compound, system, theory, remark, defect formation energy at the valence band maximum (q = +1) [eV]
M-niobium(V) oxide, "vacancy on the O sublattice (V_O), site 16l at 0.07 0.21 0, in the growth that favours it most", r²SCAN with HSE06 band edges, "further charges may be stable; By its imaginary polar vibration the perfect crystal would distort at 0 K, and these numbers are for the undistorted form", -1.03